Simulation summary

We ran SevenNet-l3i5+D3(BJ) (machine-learned potential) on AgF$_{8}$RbY$_{2}$ in P2/m (1/1 superlattice) and found that its B$_{0}$ is 59 GPa.
We ran PET-MAD-S 1.6 (machine-learned potential) on Ag$_{2}$AlGaTe$_{4}$ in P3m1 (1/1 superlattice) and found that its C$_{44}$ is 7.74 GPa.
When HfZrCN in P-6m2 (2 + 2 superlattice) is calculated with PET-MAD-S 1.6 (machine-learned potential), the C$_{44}$ is 108.0 GPa, the VRH Poisson's ratio is 0.228, the polycrystalline longitudinal sound velocity is 6.356 km s⁻¹, the isotropic aggregate V$_{S}$ is 3.775 km s⁻¹ and the θ$_{D}$ from elastic constants is 538.7 K.
When AsPTa in Pmmn (2/2 superlattice) is calculated with DFT-PBE, the average distance from P to its 10 nearest neighbors is 2.722 Å.
When MgCdSi2P4 in I-4 is calculated with DFT (LDA) (remark: doubtful: it includes the strain energy of another functional's geometry), the formation energy from the elements is -0.30 eV atom⁻¹.
We ran DFT-PBEsol on PdPtSi in I$\bar{4}$m2 and found that its formation energy from the elements is -0.70 eV atom⁻¹.
We ran DFT-r2SCAN on GeSiTiZr in Pm and found that its average distance from Zr to its 6 nearest neighbors is 2.763 Å.
We ran PET-OMat-S (machine-learned potential) on Pb$_{2}$SSe$_{2}$Sn$_{2}$Te in P4/mmm (2/2 superlattice) and found that its formation energy from the elements is -0.43 eV atom⁻¹.
We ran PBE+D3(BJ) on a freestanding sheet of hafnium diselenide (2L, θ = 180°, Se atop Se) and found that its unit cell dimension a is 3.724 Å, its average nearest-neighbor distance is 2.669 Å, its geometric thickness (center to center of the outermost atoms) is 9.859 Å and its center-to-center interlayer distance is 6.693 Å.
When ordered InAl₀.₅Ga₀.₅O₃ in P3̄m1 (2 + 2 superlattice) is calculated with MACE-MPA-0+D3(BJ) (machine-learned potential), the B$_{0}$ is 175 GPa.
We ran MACE-MPA-0 (machine-learned potential) on As$_{4}$CdGe$_{2}$Mg in P222$_{1}$ (2/2 superlattice) and found that its B$_{0}$ is 55 GPa.
We ran r2SCAN+D3(BJ) on a freestanding sheet of BiSSbTe$_{2}$ (parallel bilayer, Te-on-Sb stacking) (remark: doubtful) and found that its CBM depth below vacuum is 5.49 eV.